Simulation summary

1. tetragonal BaTiO3 (space group P4mm): DFT (PBEsol) total-energy difference E − E_Pm-3m -3.64 meV/atom
2. CaSnO3 (space group R3m): r2SCAN meta-GGA total-energy difference E − E_Pm-3m -12.38 meV/atom
3. SrSnO3 (space group Imma, orthorhombic): DFT (PBEsol) total-energy difference E − E_Pm-3m -42.94 meV/atom
4. Sn (space group Imma, orthorhombic): GFN1-xTB (tight binding) (remark: doubtful) total-energy difference E − E_Pm-3m -344.4 meV/atom
5. hexagonal YAlO3 (space group P63/mmc, hexagonal): DFT (PBEsol) (remark: doubtful) total-energy difference E − E_Pm-3m -26.53 meV/atom
6. Sb (space group P63/mmc): r2SCAN+SOC (remark: doubtful: it includes the strain energy of another functional's geometry) total-energy difference E − E_Pm-3m 373.0 meV/atom
7. SnZrO3 (space group Pm-3m, cubic), starting symmetry: Pmmm: DFT (PBE) total-energy difference E − E_Pm-3m 0.00 meV/atom
8. cubic PbZrO3, starting symmetry: Pmmm: PBE+rVV10L (remark: doubtful: it includes the strain energy of another functional's geometry) total-energy difference E − E_Pm-3m -0.02 meV/atom